DFT results

formula; system; theory; remark; log₁₀ of the equilibrium fractional surface coverage of the undissociated molecule at 250 °C, reactions excluded
amorphous HfO2 with 6.7 OH per nm²; "tetrakis(dimethylamido)hafnium adsorbed on a full inhibitor layer of dichlorodimethylsilane (bound by SiMe2Cl2 + H* → SiC2H6Cl* + HCl; 3.3 per nm²), less one molecule per cell,, 1.19 nm² cell, gas at 10 Pa"; transition-state theory on ωB97M-V//r²SCAN+rVV10; "not checked against measurements; one patch of a glass that a learned potential made; with estimated vibrations"; -7.6